Simulation summary

At the PBE0-D3(BJ)/SMD//B3LYP-D4 level, the transformation of Ta(O)(OH)2(NHTa(O)(OH)2) into Ta(O)(OH)2(NH2) and Ta(O)Cl(OH)2 by reaction with HCl under aqueous conditions (1 M in pure H2O, no dissociation, no explicit solvent waters) (remark: checked against only a few measurements) shows a G(products) − G(reactants) at 25 °C of -63.6 kJ/mol.